DFT results

(Ca, Ge)-codoped w-GaN with Ca on 8.33% and Ge on 8.33% of cation sites, unstressed single-domain crystal, disorder represented by a single Ga₄₀Ca₄Ge₄N₄₈ quasirandom cell by r²SCAN+rVV10 (remark: not checked against measurements) => stiffness coefficient C11 316 GPa, stiffness coefficient C12 127 GPa, stiffness coefficient C13 103 GPa, stiffness coefficient C33 336 GPa, stiffness coefficient C44 82 GPa
amorphous In-Ga-Zn-O (In:Ga:Zn = 2:1:1), Ga atom (neighbours O at 1.84, 1.86, 1.87 and 1.89 Å; nearest metal In at 3.06 Å; 2.47 Å from the defect) at interstitial H (charge 0; as H on metal; nearest metals In at 1.9 Å, Ga at 2.5 Å, In at 3.0 Å, Zn at 3.2 Å and In at 3.3 Å) by HSE06 on r²SCAN geometries (remark: a learned potential made the glass; the structure isn't a minimum in HSE06; this method's Ga and In couplings were 30 to 70% too small in two measured radicals; the isotropic part lacks core polarization; this form is never the stable one in HSE06) => ⁶⁹Ga isotropic hyperfine coupling constant -35.3 MHz, principal ⁶⁹Ga hyperfine coupling constant of smallest magnitude -34.3 MHz, gallium-69 principal hyperfine parameter A of intermediate magnitude -35.0 MHz, ⁶⁹Ga HFC tensor principal value of greatest magnitude -36.5 MHz
the first transition state in the aqueous cleavage of the Si-Ge bond of SiH2(GeH3)-GeH3 (a cluster model of SiGe) by water (helped by HF), 3 further explicit waters, etchant at 1 mol/L, direct path with no adduct; at this point: Si-O forms, Si-Ge breaks and H transfer by B3LYP-D4/C-PCM => distance between the central Si and the leaving Ge 2.896 Å, imaginary frequency magnitude 114 cm^-1, length of the forming Si–O bond 1.792 Å, attack angle relative to the bond to the leaving group 171 deg
hydrolysis of the Ge–O bond in the GeO₂ cluster model Ge(OH)₃-OGe(OH)₃ by H2O in aqueous solution, associative mechanism, in pure water, 3 extra water molecules treated explicitly by r²SCAN-D4/SMD//B3LYP-D4 (remark: this method missed its lab check) => Gibbs energy of activation at 25 °C taken as the largest increase from the reactants or any preceding minimum 38.4 kJ mol⁻¹, log₁₀(k_TST/s⁻¹) per bond (pure H₂O, 25 °C) 6.1
gaseous AlBr3(OMe2), name: tribromo(dimethyl ether)aluminium by ωB97X-D3(BJ) => zero-point energy 2.369 eV
amorphous In-Ga-Zn-O (In:Ga:Zn = 10:1:1), O atom (bonded to 4 In; 3.58 Å from the defect) at interstitial H (charge +1; as a hydroxyl; nearest metals In at 2.6 Å, In at 2.7 Å, In at 2.7 Å, Ga at 2.9 Å and In at 3.0 Å) by DFT-r2SCAN (remark: such values missed their lab check; a learned potential made the glass) => NQCC C_Q for ¹⁷O -2.65 MHz, quadrupole asymmetry parameter η 0.58
(-111)-oriented monoclinic HfO₂ after surface hydroxylation (2.3 × 10¹⁴ terminal and 2.3 × 10¹⁴ bridging OH groups/cm²), Hf atom (bonded to 4 N, and to 2 O of the surface) of intact adsorbed Hf(NMe2)4, surface concentration Γ = 0.76 nm⁻² by HSE06 ΔSCF on r²SCAN+rVV10 geometries (remark: not checked against measurements; at best metastable, as a reacted form is lower; less sure for a transition metal in a compound) => BE(Hf 4f7/2) − BE(Hf 4f7/2, Hf bonded to 4 N in gaseous Hf(NMe2)4) 0.76 eV
gas-phase negative ion formation via e⁻ + NbI₅ → NbI₄ + I⁻ by ωB97M-V//ωB97X-D3(BJ) (remark: not checked against measurements; far from the other functionals) => thermodynamic threshold (T = 0 K) -1.89 eV
amorphous WO₃, OH coverage 4.1 nm⁻² (native WOx model), reaction O-H* + HfCl4 → O-HfCl3* + HCl at a full inhibitor layer of bis(dimethylamino)dimethylsilane (bound by SiMe2(NMe2)2 + 2 H* → SiC4H13N* + C2H7N; 2.0 per nm²), less one molecule per cell,, lateral cell area: 1.46 nm² by r²SCAN+rVV10 (remark: not checked against measurements; an unconfirmed saddle; one patch of a glass that a learned potential made) => ETS − E(separated reactants) -1.45 eV, barrier height measured from the adsorbed state 0.61 eV, increase in TS energy caused by the inhibitor, relative to the uninhibited surface, each at its best site -0.62 eV
beta-silicon nitride, Ta interstitial (Taᵢ), charge 0, spin 1/2, about S6 symmetry, nucleus: Si with 4 N at 1.73 to 1.74 Å, 5.36 Å from the atom with the most spin, mean of 6 alike by DD-PBE0 on HSE06 geometries (remark: the isotropic part lacks core polarization) => ²⁹Si a_iso -0.45 MHz, anisotropic ²⁹Si hyperfine constant b (A∥ = a + 2b) -0.09 MHz
Gd-doped wurtzite AlN with Gd on 4.17% of cation sites, unstressed single-domain crystal, disorder represented by a single Al₄₆Gd₂N₄₈ quasirandom cell by DFT-PBEsol (remark: the same calculation in r2SCAN+rVV10 missed its lab check) => d33 piezoelectric coefficient 6.9 pm/V, d31 piezoelectric coefficient -2.9 pm/V, d15 piezoelectric coefficient -3.6 pm/V, effective thin-film piezoelectric constant d33,f, clamped in plane, along c 4.93 pm/V
L1₂-ordered Pt₃Ag by PBEsol + Boltzmann transport with electron-phonon scattering (remark: the same calculation in r2SCAN missed its lab check) => ρph(295 K) 7.59 μΩ·cm, λ_mfp at 295 K, from ρλ/ρe-ph 8.86 nm